DFT results

amorphous Al2O3 with 7.2 OH per nm², bis(ethylbenzene)molybdenum adsorbed on a full inhibitor layer of acetic acid (bound by AcOH + OH* → C2H3O2* + H2O; 5.4 per nm²), less one molecule per cell,, 1.11 nm² cell, gas at 10 Pa by transition-state theory on rev-vdW-DF2//r2SCAN+rVV10 (remark: not checked against measurements; one patch of a glass that a learned potential made; the reference layer relaxed to a lower form; the slab has a lower form; with estimated vibrations) => log10 of the equilibrium fractional coverage by the intact molecule, ignoring reactions (250 °C) -9.9
a-InGaZnO4 cooled at a rate of 270 × 10¹² K/s, In atom (bonded to 6 O; 3.93 Å from the defect) at an O vacancy (charge 0; the missing O was bonded to 2 In and 2 Zn; nearest metals Zn at 1.7 Å, In at 1.9 Å, In at 2.1 Å, Zn at 2.6 Å and Zn at 3.2 Å) by HSE06 on r2SCAN geometries (remark: such values missed their lab check, which had only other elements; a learned potential made the glass) => quadrupole coupling C_Q of ¹¹⁵In -169 MHz
4-atom gold nucleus on clean WC(0001) (W-terminated), unreacted with the surface by DFT-PBEsol (remark: the same calculation in r2SCAN+rVV10 missed its lab check; a larger cell may hold a lower, longer shape) => energy of the heaped or upright form less the flat-lying form 0.71 eV
the aqueous cleavage of the Si-Si bond of Si(SiH3)F2-SiH3 (a cluster model of silicon) by water (helped by NH3), 3 further explicit waters, etchant at 1 mol/L, associative path by ωB97M-V/SMD//B3LYP-D4 (remark: this method missed its lab check) => gas-phase electronic part of the Gibbs energy barrier at 25 °C 93.0 kJ/mol, continuum solvation part of the Gibbs energy barrier at 25 °C -38.8 kJ/mol, zero-point part of the Gibbs energy barrier at 25 °C -6.3 kJ/mol, thermal enthalpy part of the Gibbs energy barrier at 25 °C 0.1 kJ/mol, entropic (-TΔS) part of the Gibbs energy barrier at 25 °C -2.4 kJ/mol
reaction cyclo[C(CH2CH3)CH2CH2CHCH]* → EtCpH* + H* on Rh(211), EtCpH: 1-ethylcyclopentadiene by RPBE//rev-vdW-DF2 => activation barrier from the adsorbed reactant 0.33 eV
a free-standing (010) film of 6 cation layers cut from monoclinic (P21/c) ZrO2, with 2 H2O taken up on each face per 27 Å² cell by r2SCAN+rVV10 (remark: not checked against measurements; sensitive to the arrangement of H; the k-mesh can miss a band edge) => ionisation energy (face with the higher vacuum level) 6.12 eV, ionisation energy (face with the lower vacuum level) 5.58 eV, electron affinity (face with the higher vacuum level) 1.85 eV, electron affinity (face with the lower vacuum level) 1.31 eV, theoretical band gap (counting any surface states) 4.3 eV
gaseous Ni(OH), name: hydroxonickel by ωB97M-V//ωB97X-D3(BJ) => ground-state spin multiplicity 2
the reaction CH3CCCCH2* → CH2CCCCH2* + H* on Co/Si-terminated CoSi2(110) by r2SCAN+rVV10//rev-vdW-DF2 (remark: not checked against measurements) => reaction energy (each species adsorbed separately) 0.30 eV